LaAlO3 (Imma) | HISS | computed band gap E_g: 5.9 eV [expt.: LaAlO3 (perovskite): band gap = 5.6 eV (d-state bandgap)]
CoRh (P4/mmm) | r²SCAN | computed band gap E_g: 0.0 eV
ordered CdS0.2Te0.8 (I-4m2), (100) face, 6.8 Å thick film | HSE06 | computed band gap E_g: 1.9 eV
Al2As3Ga (P6_3mc), (10-10) face, 6.9 Å thick film | HSE06 | computed band gap E_g: 2.0 eV